DFT results

Crystal	Space group	Method	Reflectance (λ = 450 nm) [%]	Reflectance (λ = 550 nm) [%]	Reflectance (λ = 633 nm) [%]	Reflectance (λ = 650 nm) [%]
Zr$_{4}$CO	P2/m, no. 10	r2SCAN	41	46	49	49
Cu8Zn2Ga	C2/m	r2SCAN	48	71	91	92
CeNiSnH	Pnma, no. 62	r2SCAN	42	46	48	49
ScNi5In7	Imm2	r2SCAN	53	53	50	51
Ca2Rh5InB2	P4/mbm	r2SCAN	42	46	50	50
YSc$_{3}$Rh$_{4}$	R-3m, no. 166	r2SCAN	29	45	56	56
Ni$_{5}$Pd	Cmmm, no. 65	r2SCAN	65	74	72	73
BaMgPt	Pnma, no. 62	r2SCAN	34	50	58	59
Mg6Ag10Ga	P-31m	r2SCAN	78	75	76	77
La$_{4}$SiAs$_{2}$S	P2/m, no. 10	r²SCAN+rVV10	32	28	32	33
MgPt$_{2}$Cu	P4/mmm, no. 123	r2SCAN	55	57	60	59
Zr$_{2}$MoRu$_{5}$B$_{2}$	P4/mbm, no. 127	r2SCAN	57	57	58	59
La$_{4}$PdAgAu$_{2}$	R-3m, no. 166	r2SCAN	43	58	51	50
Sr$_{2}$PtRhN$_{2}$	Pmmm, no. 47	r2SCAN	37	31	48	51
BaMg$_{2}$Ag$_{4}$Al	R-3m, no. 166	r2SCAN	71	59	57	60
Ca4AgIn3	P4/mmm	r2SCAN	51	55	67	68